amorphous Al2O3 with 7.2 OH per nm², reaction O-H* + MoCp2H2 → O-MoH2(C5H5)* + CpH (MoCp2H2 = bis(cyclopentadienyl)dihydridomolybdenum) at a full inhibitor layer of acetic acid (bound by AcOH + OH* → C2H3O2* + H2O; 5.4 per nm²), 1.11 nm² cell by HSE06-D3(BJ)//r2SCAN+rVV10 (remark: not checked against measurements; one patch of a glass that a learned potential made; the reference layer relaxed to a lower form; the slab has a lower form) → transition-state energy (relative to the separated reactants) 3.85 eV, activation barrier (from the adsorbed state) 4.50 eV, shift of the transition-state energy by the inhibitor (inhibited less uninhibited surface, each at its best site) 3.20 eV, reaction energy (from the separated reactants to the adsorbed products) 2.37 eV, reaction energy (from the separated reactants to the separated products) 3.08 eV
TlMgLi2 (Fm-3m), r2SCAN lattice parameters and atomic positions by r2SCAN meta-GGA → mean Fermi velocity 10.8 ×10⁵ m/s
gas-phase ion-pair formation e⁻ + Cu(nacnac)(PH3) → Cu(PH3)⁻ (as loosely held pieces) + nacnac⁺ (rearranged) + e⁻, nacnac: N,N'-dimethyl-2,4-pentanediiminato by PBE0-D3(BJ)//ωB97X-D3(BJ) (remark: not checked against measurements) → thermochemical threshold energy at 0 K 7.58 eV
gaseous Hf(NCO)3, name: tris(isocyanato)hafnium by ωB97X-D3(BJ) → Hirshfeld charge on the Hf atom 0.84 e, Hirshfeld charge on each isocyanato ligand -0.28 e, Hirshfeld spin population on the Hf atom 0.94, Hirshfeld spin population on each isocyanato ligand 0.02
third intermediate in the aqueous cleavage of the Si-O bond of SiF2-O in the ring SiF2O(SiH2O)2 (a cluster model of strained SiO2) by HF2⁻, 3 further explicit waters, etchant at 1 mol/L, associative path; at this point: adduct by ωB97M-V/SMD//B3LYP-D4 → Si-O Wiberg bond order (bond to the leaving group) 0.33, intrinsic atomic orbital charge on the central Si 1.94 e, intrinsic atomic orbital charge on the leaving O -0.85 e
splitting of Al(CH3)2F* into Al(CH3)F* + CH3* on the mixed aluminum/rhodium-terminated RhAl(110) surface by r2SCAN+rVV10//rev-vdW-DF2 (remark: the same calculation in rev-vdW-DF2 missed its lab check) → activation barrier from the adsorbed reactant 0.01 eV, energy of the transition state relative to the gas-phase reactant -2.00 eV
cubic Sc2O3 (Ia-3), interstitial Na by HSE06 hybrid DFT → distance from the Na atom to its nearest neighbour, O (charge +1) 2.22 Å, distance from the Na atom to its nearest neighbour, O (charge 0) 2.19 Å
reduced-density amorphous InGaZnO4 (ρ = 4.75 g cm⁻³), O atom (neighbours Ga at 1.88 Å (which has 4 O), In at 2.07 Å (5 O), In at 2.12 Å (5 O); 2.76 Å from the defect) at an O vacancy holding one H (charge +1; as H on metal; the missing O was bonded to 2 Ga and 1 Zn; nearest metals Zn at 2.0 Å, Ga at 2.5 Å, Ga at 3.3 Å, In at 3.6 Å and In at 3.7 Å) by HSE06 ΔSCF on r2SCAN geometries (remark: not checked against measurements; a learned potential made the glass; includes a lasting rearrangement of the glass; without the cell's charged background, about 0.2 eV higher per unit of positive charge) → core-level O 1s binding-energy shift (relative to its element's mean in the defect-free film) 0.10 eV
sp²-bonded amorphous BN, one Xe atom, most stable location in one simulation box, center-to-nearest-atom distance in undisturbed glass: 2.71 Å, shortest contact: Xe···N 3.07 Å by rev-vdW-DF2 on r2SCAN+rVV10 geometries (remark: not checked against measurements; the glass is a bond-switching model) → solution energy (from the free gas, negative if bound) 0.80 eV
bare TiN(100), reaction Ru(EtCp)2 → C14H17Ru* + H* (by C-H scission, on the surface's metal atoms; Ru(EtCp)2 = bis(ethylcyclopentadienyl)ruthenium) at a full inhibitor layer of methanethiol (bound by MeSH → CH3S* + ½ H2; 6.2 per nm²), less one molecule per cell,, 1.78 nm² cell by optB88-vdW//r2SCAN+rVV10 (remark: not checked against measurements) → reaction energy (from the separated reactants to the adsorbed products) 1.24 eV
IrF6* + Al* → IrF5* + AlF* step on the (111) surface of Ir by harmonic transition-state theory on rev-vdW-DF2 (remark: this method missed its lab check on barriers; the barrier may be too low, as DFT didn't follow the whole path) → log10 of the forward rate constant in s⁻¹ (200 °C, per site at unit coverages) 11.9, log10 of the forward rate constant in s⁻¹ (300 °C, per site at unit coverages) 12.0, log10 of the forward rate constant in s⁻¹ (400 °C, per site at unit coverages) 12.1, log10 of the backward rate constant in s⁻¹ (300 °C, per site at unit coverages) -15.5
hydroxylated monoclinic HfO2(-111), with 2.3 terminal OH and 2.3 bridging OH per nm², O atom (in C3H9HfO3; bonded to C and Hf, and to Hf of the surface; one of 2 alike) of the adsorbed product of the step O-H* + Hf(OMe)4 → O-Hf(OMe)3* + MeOH, coverage 0.76 per nm² by r2SCAN ΔSCF on r2SCAN+rVV10 geometries (remark: not checked against measurements; the product may have lower forms) → core-level O 1s binding-energy shift (relative to O bonded to C and Hf in gaseous Hf(OMe)4) 0.05 eV, initial-state part of the O 1s shift (relative to O bonded to C and Hf in gaseous Hf(OMe)4) 1.30 eV, final-state (screening) part of the O 1s shift (relative to O bonded to C and Hf in gaseous Hf(OMe)4) -1.25 eV
W (Im-3m), free-standing 0.63 nm thick (100) film, 4 atomic layers, 300 K, current along [011] by r2SCAN meta-GGA (remark: not checked against measurements; magnetic here, unlike the bulk, perhaps spuriously; functionals differ widely on its moments) → ballistic conductance per width (Fermi level shifted by -0.2 eV) 7.80 G₀/nm, ballistic conductance per width (Fermi level shifted by -0.1 eV) 7.52 G₀/nm, ballistic conductance per width (Fermi level shifted by +0.1 eV) 7.53 G₀/nm, ballistic conductance per width (Fermi level shifted by +0.2 eV) 8.20 G₀/nm
phosphorus atom replacing sulfur in a free-standing GaS monolayer by HSE06 hybrid DFT (remark: such values missed their lab check) → transition level above valence band (0/-1) 1.37 eV, transition level below conduction band (0/-1) 1.87 eV, transition level relative to the vacuum level (0/-1) -5.41 eV
bixbyite In2O3 (Ia-3), Y migration by the vacancy mechanism, path: the lowest for long-range travel, on In's site, paired with a vacancy of In, charge -3 by r2SCAN meta-GGA (remark: a rival form or path lies close; not checked against measurements) → lowest principal value of the saddle's elastic dipole less the ground state's orientation average (positive if it expands the crystal) -11.5 eV, middle principal value of the saddle's elastic dipole less the ground state's orientation average (positive if it expands the crystal) -0.8 eV, highest principal value of the saddle's elastic dipole less the ground state's orientation average (positive if it expands the crystal) 8.4 eV
a regular Ga-O bond near the interface of amorphous Al2O3 on amorphous InGaZn4O7, 0.3 Å into the amorphous InGaZn4O7 from interface 1, total charge 0, reaction: Ga-O + H2 → Ga-H + H-O by HSE06 hybrid DFT (remark: one path at one site in one model; an end point may not be fully relaxed; the products have a lower arrangement; not checked against measurements) → reverse barrier 0.34 eV, reaction energy (final less initial state) 0.62 eV